Simulation summary

compound, case, functional, remark, result
hydrogenated amorphous Si network (H12Si108) in which 10% of the atoms are H, "reaction Si-H + H2O → Si-OH + H2 of one molecule with one Si-H bond, at one 1.49 Å bond picked as typical, with the attacked Si bonded to H at 1.49, H at 1.49, Si at 2.34 and Si at 2.36 Å, and the leaving H to 1 Si", PBE0-D3(BJ) on r2SCAN+rVV10 geometries, the same calculation in r2SCAN+rVV10 missed its lab check on reaction energies; a learned potential made the glass; some cells of the glass have a lower form, E(reacted glass) + E(gas-phase by-product) − E(pristine glass) − E(gas-phase reactant) -0.46 eV
gaseous Zr(SiMe3)Cl3, name: trichloro(trimethylsilyl)zirconium, ωB97M-V//ωB97X-D3(BJ), -, energy change of the cation on relaxation from the neutral geometry -0.63 eV; E(anion//anion) − E(anion//neutral) -0.48 eV
pristine (100) surface of TiN, "tricarbonyl(cycloheptatriene)molybdenum adsorbed on a full inhibitor layer of butylphosphonic acid (bound by BuPO3H2 → PC4H10O3* + ½ H2; 5.6 per nm²), slab cell with a surface area of 1.78 nm²", r2SCAN+rVV10, not checked against measurements, molecular ΔE_ads (negative for binding) -0.43 eV
gaseous VO(OEt)3, -, PBE0-D3(BJ), -, molecular dipole 0.71 D; HOMO eigenvalue -7.84 eV; computed HOMO–LUMO gap 6.21 eV; vibrational zero-point energy 565.3 kJ/mol; standard molar entropy at 298 K 529 J/(mol K); wavenumber of the strongest IR-active mode in the harmonic approximation 1135 cm-1